Computed values

Cd1 Cu4 Pb2 Se8 Zn1 (space group P-42m) / r2SCAN meta-GGA / density ρ 6.22 g/cm3 / decomposition energy ΔE<sub>d</sub> (compound minus competing phases) 76 meV per atom / cohesive energy 3.15 eV atom⁻¹ / DOS at the Fermi level 0.25 per eV per atom
Sc1 Si1 W1 (space group P-62m) / r2SCAN, from the Fermi surface / mean free-carrier plasma frequency ω<sub>pl</sub> 2.51 eV
ThCr2Si2-type SmIr<sub>2</sub>Si<sub>2</sub> / r2SCAN meta-GGA / volume per atom 17 Å^3/atom
BaZn(CN2)2 (space group Pbca) / HSE06 hybrid DFT / calculated E<sub>g</sub> 5.0 eV
Au1 Bi1 O2 (space group Cmcm) / HSE06 hybrid DFT / formation energy -0.6 eV atom⁻¹
Sc5Cu2Sb (space group I4/mcm) / r2SCAN meta-GGA / formation energy -0.5 eV atom⁻¹
Pb2 Rb2 Te3 (space group Pnma) / HSE06 hybrid DFT / calculated minimum direct band gap 1.65 eV
Fe1 Mg7 Mo15 O56 V1 (space group P1) / r2SCAN+U (remark: the magnetic order is undecided) / largest site-resolved magnetic moment 4.01 μB / spontaneous magnetization 0.05 T / energetic preference for ferromagnetism over the lowest-lying alternative ordering 0.0 meV per magnetic atom
inverse perovskite Sc<sub>3</sub>AlN / r2SCAN+rVV10 / volume per atom 17 Å^3/atom
Ni9 O10 Zn1 (space group P-1), (120)-oriented surface / RPBE / DFT-RPBE adsorption energy E<sub>ads</sub> of H 0.27 eV
ZrRhGe (space group Pnma) / RPBE / DFT-RPBE adsorption energy E<sub>ads</sub> of H -0.66 eV / RPBE-calculated ΔE<sub>ads</sub>(H) − ΔE<sub>ads</sub>(CO) 1.06 eV
Al2 La1 Si2 (space group P-3m1) / r2SCAN meta-GGA / density ρ 3.80 g/cm3 / decomposition energy ΔE<sub>d</sub> (compound minus competing phases) -7 meV per atom / cohesive energy 4.55 eV atom⁻¹ / DOS at the Fermi level 0.36 per eV per atom
Al15 Cu1 Mg8 O32 (space group R-3m) / r2SCAN meta-GGA (remark: the magnetic order is undecided) / magnetization M 0.0 Bohr magnetons per atom
Cu6 Ge1 (space group R-3m), (11-26)-oriented surface / r2SCAN meta-GGA / specific surface energy 1.5 J/m²
ScTiAs2 (space group P4/mmm), no spin / r2SCAN meta-GGA / density ρ 5.36 g/cm3 / cohesive energy 4.85 eV atom⁻¹ / DOS at the Fermi level 0.545 per eV per atom
Al2 Mg1 O4 (space group Imma) / r2SCAN meta-GGA / shear elastic modulus 117 GPa / tensile modulus 293 GPa; vs lab value: Al2 Mg1 O4 (Fd-3m): shear modulus 108.2 GPa (300 K, isotropic average from single-crystal moduli), Young's modulus 273 GPa (ceramic)
Al3 Si2 Sr3 (space group Cmcm) / r2SCAN meta-GGA / density ρ 3.09 g/cm3 / decomposition energy ΔE<sub>d</sub> (compound minus competing phases) 9 meV per atom / cohesive energy 3.62 eV atom⁻¹ / DOS at the Fermi level 0.31 per eV per atom
RbZn4As3 (space group P4/mmm), (103) surface / r2SCAN meta-GGA / specific surface energy 0.3 J/m²
Hf1 Rh4 Y3 (space group P4/mmm) / r2SCAN meta-GGA / formation energy E<sub>f</sub> of the most favorable swap defect between two different elements 0.05 eV
Cu6 S8 Se4 Sn3 Zn3 (space group Cm), substitutional Pd on the Cu site / the study of a defect (r2SCAN, against HSE06's band edges) / defect formation energy at mid-gap under the most favorable growth conditions 1.39 eV
mullite-type Mn<sub>2</sub>YO<sub>5</sub> / r2SCAN meta-GGA / shear elastic modulus 92 GPa / tensile modulus 236 GPa
Al2SeS (space group P3m1) / an optimally tuned hybrid with spin-orbit coupling / calculated E<sub>g</sub> 1.1 eV
YWN2 (space group Pnma) / r2SCAN+rVV10 / volume per atom 12 Å^3/atom
Ga1 K3 Se3 (space group P2<sub>1</sub>/c) / r2SCAN meta-GGA / formation energy -1.3 eV atom⁻¹
PrY7V8O32 (space group I-4) / r2SCAN meta-GGA / shear elastic modulus 63 GPa / tensile modulus 166 GPa
Al2 La3 Sn2 (space group Immm) / r2SCAN meta-GGA / shear elastic modulus 39 GPa / tensile modulus 97 GPa
Rb3Au7 (space group Cmmm) / r2SCAN meta-GGA / magnetization M 0.0 Bohr magnetons per atom
Cd2 Mg1 Te3 (space group Cc) / r2SCAN+rVV10 / density ρ 5.12 g/cm3 / decomposition energy ΔE<sub>d</sub> (compound minus competing phases) 2 meV per atom / cohesive energy 2.68 eV atom⁻¹
Cu1 P1 Pt1 S2 (space group Cmc2<sub>1</sub>) / r2SCAN+rVV10 (remark: no self-trapped carrier was found) / self-trapping energy of the hole polaron 0.00 eV
Hg3 Pd13 (space group Amm2) / r2SCAN meta-GGA / shear elastic modulus 41 GPa / tensile modulus 112 GPa
Ga1 Mn4 Ni15 (space group P4/mmm), P interstitial defect / r2SCAN meta-GGA / relaxation volume of one P interstitial 17.4 Å³ / change in total magnetic moment of the cell on adding one P atom -1.44 μB
Fe2ReAl (space group P4/mmm) / r2SCAN meta-GGA / formation energy -0.1 eV atom⁻¹